{"compound": "Al1 Ga1 N2", "space_group": "P3m1", "system": "neutral aluminum vacancy, 36-atom cell, from the pure elements", "method": "PBEsol", "E_f [eV]": 9.40}
{"compound": "ZrTiCoSi2", "space_group": "I-4m2", "system": "(100) surface, 3.8 Å film", "method": "PET-OMat-S (machine-learned potential)", "surface energy σ [J m⁻²]": 1.72}
{"compound": "Pd2Si", "space_group": "P-62m", "system": "(10-10) surface, 16.8 Å film", "measured": "Pd2Si (P-62m): work function = 5.1 eV", "method": "PBE", "electron work function [eV]": 4.57}
{"compound": "SrAg2Hg", "space_group": "Cmcm", "system": "(001) surface, 15.1 Å film", "method": "PBE", "electron work function [eV]": 3.67}